DFT results

Q: What does LAK on r²SCAN geometries give for an O atom (bonded to 1 In and 2 Ga; 3.44 Å from the defect) at an O vacancy holding two H (charge +2; as one H on metal and a hydroxyl; the missing O was bonded to 2 In and 2 Zn; nearest metals Zn at 1.7 Å, Zn at 1.9 Å, In at 2.9 Å, In at 3.4 Å and Ga at 3.5 Å) in InGaZnO4 (amorphous, quench rate = 270 K/ps) (remark: such values missed their lab check; a learned potential made the glass; includes a lasting rearrangement of the glass)?
A: The ¹⁷O quadrupolar coupling constant C_Q is 4.06 MHz.